Calculations on a complex of a C monovacancy and Sc substituting for Si (V_{C}–Sc_{Si}) in 4H-SiC (4H polytype, charge -2, spin 1/2, on the hexagonal site of C and the quasi-cubic site of Si, about Cs symmetry, nucleus: Sc with 4 C at 2.18 to 2.95 Å, part of the defect and with the most spin) with DFT-HSE06 (remark: transition-metal guests' couplings missed their lab check) yield a ⁴⁵Sc principal hyperfine coupling constant (smallest in magnitude) of -0.88 MHz, a scandium-45 principal hyperfine parameter of second-largest magnitude of -19.3 MHz, a scandium-45 principal hyperfine parameter of greatest magnitude of 74.2 MHz and a core contribution to the ⁴⁵Sc Fermi contact term of -22.9 MHz.